{"compound": "Ti3Te2", "space_group": "I4/mmm", "system": "sheet, 1 layer", "method": "HSE06+D3(BJ)", "electronic density of states near the Fermi level (within about 0.2 eV) [states/eV per atom]": 0.443}
{"compound": "V2Ti2O7", "space_group": "C2/m", "system": "(010) surface, 8.6 Å film", "method": "DFT-r2SCAN", "computed energy band gap [eV]": 0.00}